DFT results

At the hybrid DFT (HSE06) level, vanadium on the hafnium site in monoclinic HfO<sub>2</sub> (net spin 1 μB at charge 0 and 2 μB at charge -1) (remark: from an extrapolated curve; such barriers missed their lab check, and real ones can be far lower) shows a classical activation energy for electron capture at charge 0, from the CC diagram of 0.87 eV.